First-principles data

transition-state theory on r2SCAN+rVV10 predicts that dicarbonyl(cyclopentadienyl)(ethyl)ruthenium adsorbed on a full inhibitor layer of (dimethylamino)trimethylsilane (bound by SiMe3(NMe2) + H* → SiC3H9* + C2H7N; 0.7 per nm²) on methylated a-SiO₂ slab modeling SiOCH, bearing 2.8 Si-CH₃ groups and 1.4 OH groups per nm² (10 Pa gas pressure, 1.45 nm² cell) (remark: not checked against measurements; one patch of a glass that a learned potential made; the slab may have a lower form; with estimated vibrations) has a log10 of the equilibrium fractional coverage by the intact molecule, ignoring reactions (250 °C) of -8.9.